DFT results

DFT-r2SCAN gives MnCoNi14 (space group #38) (uniaxial strain ∥ [010]: -2.4%) a N(E) within ~0.4 eV of E_F of 1.036 states/eV per atom, a spin polarization around the Fermi energy of -72.13 %, a largest single-site spin moment (m_max) of 3.503 μ_B, a strain energy per atom of 6.004 meV per atom and a σ (uniaxial, tension positive) of -7.746 GPa.

DFT (LDA) predicts that Mg2HgBN3 (space group #139) has a N(E) within ~0.4 eV of E_F of 0.164 states/eV per atom.

DFT-PBEsol predicts that ordered Ta0.25Nb0.75N (space group #12) has a N(E) within ~0.4 eV of E_F of 0.206 states/eV per atom and an energy relative to the Pmm2 ordering of -0.700 meV per atom.

r²SCAN+rVV10 gives TaSn3S6Se2 (space group #6) (remark: doubtful: the average over energy may be far from the value at the Fermi level itself, and can even change the other way) a N(E) within ~0.4 eV of E_F of 0.169 states/eV per atom.

r²SCAN+D3(BJ) gives VW3Se7Te (space group #156) a N(E) within ~0.4 eV of E_F of 0.088 states/eV per atom, a spin polarization around the Fermi energy of -33.40 % and a largest single-site spin moment (m_max) of 1.024 μ_B.

DFT (LDA) predicts that NbW3S2Se6 (space group #187) has a N(E) within ~0.4 eV of E_F of 0.209 states/eV per atom.

r²SCAN+rVV10 predicts that Nb3MoSe2Te6 (space group #156) (uniaxial strain ∥ [1-100]: -1.5%) has a N(E) within ~0.4 eV of E_F of 0.648 states/eV per atom, a strain energy per atom of 1.933 meV per atom and a σ (uniaxial, tension positive) of -1.495 GPa.

rMS-RPBEl gives Ir12Co2Ni (space group #87) (+1.6% biaxial strain parallel to (001), zero out-of-plane strain) a N(E) within ~0.4 eV of E_F of 1.021 states/eV per atom, a spin polarization around the Fermi energy of -1.54 % and a largest single-site spin moment (m_max) of 1.773 μ_B.

DFT-PBEsol gives Ta4CrW3N4 (space group I4mm) a N(E) within ~0.4 eV of E_F of 0.295 states/eV per atom.

rev-vdW-DF2 gives Ag2PF8 (space group #12) a N(E) within ~0.4 eV of E_F of 0.246 states/eV per atom.

BEEF-vdW gives MnZnCu2Te4 (space group P-42m) (remark: not the ground state) a N(E) within ~0.4 eV of E_F of 0.548 states/eV per atom and a largest single-site spin moment (m_max) of 3.712 μ_B.

DFT (LDA) gives Tl4Sb3PS4 (space group #8) a N(E) within ~0.4 eV of E_F of 0.211 states/eV per atom.

r²SCAN+D3(BJ) gives CaCdTi4O8 (space group #38) a N(E) within ~0.4 eV of E_F of 0.407 states/eV per atom.

GAM gives Zr6FeGa5 (space group #71) a N(E) within ~0.4 eV of E_F of 0.747 states/eV per atom, a spin polarization around the Fermi energy of -4.57 % and a largest single-site spin moment (m_max) of 2.533 μ_B.

DFT-PBEsol predicts that BaPr2Sc2O7 (space group #139) has a N(E) within ~0.4 eV of E_F of 0.943 states/eV per atom, a spin polarization around the Fermi energy of 99.94 % and a largest single-site spin moment (m_max) of 1.887 μ_B.

DFT-PBEsol predicts that Sr2YO3 (space group #164) (P3m1 ordering, 33% unlike pairs) has a N(E) within ~0.4 eV of E_F of 0.225 states/eV per atom and an energy relative to the P-3m1 ordering with 33% unlike pairs of 0.000 meV per atom.

DFT-PBEsol gives Ni2B (space group Immm) (at 4 GPa) a N(E) within ~0.4 eV of E_F of 0.412 states/eV per atom.

DFT-PBEsol predicts that IrMn (space group #123) ([110], [001] shear strain component = +1.2%) has a N(E) within ~0.4 eV of E_F of 0.985 states/eV per atom, a largest single-site spin moment (m_max) of 2.015 μ_B, a strain energy per atom of 1.343 meV per atom and a shear stress τ of 2.819 GPa.

DFT-HSE06 gives Ti2MnF9 (space group P-3m1) a N(E) within ~0.4 eV of E_F of 0.137 states/eV per atom, a spin polarization around the Fermi energy of 100 % and a largest single-site spin moment (m_max) of 4.463 μ_B.

revTPSS predicts that ScNbN2 (space group P3m1) has a N(E) within ~0.4 eV of E_F of 0.273 states/eV per atom.

DFT-HSE06 gives NbSTe (space group Cm) (at 3 GPa) (remark: doubtful: the average over energy may be far from the value at the Fermi level itself, and can even change the other way) a N(E) within ~0.4 eV of E_F of 0.450 states/eV per atom.

vdW-DF-C09 predicts that Sr4Ca4Mg3Ag (space group #1) has a N(E) within ~0.4 eV of E_F of 1.008 states/eV per atom.

DFT-PBEsol gives HfNb5CrN7 (space group #107) a N(E) within ~0.4 eV of E_F of 0.442 states/eV per atom, a spin polarization around the Fermi energy of 6.01 % and a largest single-site spin moment (m_max) of 2.187 μ_B.

TPSS predicts that FeIr2Zn (space group P4/mmm) (+3% biaxial strain in the (001) plane, other dimensions held) has a N(E) within ~0.4 eV of E_F of 0.809 states/eV per atom and a largest single-site spin moment (m_max) of 2.633 μ_B.

MN15-L predicts that CsCl-type CoSi ((001)-layered antiferromagnetic order) has a N(E) within ~0.4 eV of E_F of 0.514 states/eV per atom and a largest single-site spin moment (m_max) of 0.527 μ_B.

rev-vdW-DF2 predicts that CoRh3Bi4P4 (space group #1) has a N(E) within ~0.4 eV of E_F of 0.282 states/eV per atom.

DFT-r2SCAN gives PdHgIn4 (space group Imma) a N(E) within ~0.4 eV of E_F of 0.339 states/eV per atom and an energy relative to the P4/mmm ordering of 1.826 meV per atom.

DFT-r2SCAN gives Sc4TeS2 (space group #63) (biaxial ε_∥ = +1.5%, (010) plane) a N(E) within ~0.4 eV of E_F of 0.584 states/eV per atom, a strain energy per atom of 3.189 meV per atom and a half-trace of the in-plane stress tensor (compression negative) of 1.641 GPa.

rSCAN predicts that BaPtBiO6 (space group P-31m) (remark: doubtful: the average over energy may be far from the value at the Fermi level itself, and can even change the other way) has a N(E) within ~0.4 eV of E_F of 0.324 states/eV per atom.

DFT (LDA) gives Cr2Te2BrI (space group Pmm2) (spins ferromagnetic) a N(E) within ~0.4 eV of E_F of 0.384 states/eV per atom, a spin polarization around the Fermi energy of 75.79 % and a largest single-site spin moment (m_max) of 2.891 μ_B.

DFT-PBEsol predicts that Hf4CoNi3Ge4 (space group #121) has a N(E) within ~0.4 eV of E_F of 0.618 states/eV per atom.

DFT-HSE06 gives Mn4Co8ZnIn3 (space group #221) (biaxial ε_∥ = -0.5%, (110) plane) a N(E) within ~0.4 eV of E_F of 0.456 states/eV per atom, a spin polarization around the Fermi energy of -53.52 % and a largest single-site spin moment (m_max) of 3.918 μ_B.